First-principles data

gaseous RuOCl3, name: trichlorooxoruthenium | binary-encounter-Bethe (BEB) theory on Hartree-Fock orbitals with an ωB97M-V threshold (remark: not checked against measurements; Hartree-Fock's electronic state may differ from DFT's) | electron-impact ionisation rate coefficient for Maxwellian electrons at kT = 2 eV 1.7e-16 m³/s | electron-impact ionisation rate coefficient for Maxwellian electrons at kT = 3 eV 1.8e-15 m³/s | electron-impact ionisation rate coefficient for Maxwellian electrons at kT = 5 eV 1.4e-14 m³/s | electron-impact ionisation rate coefficient for Maxwellian electrons at kT = 10 eV 8.4e-14 m³/s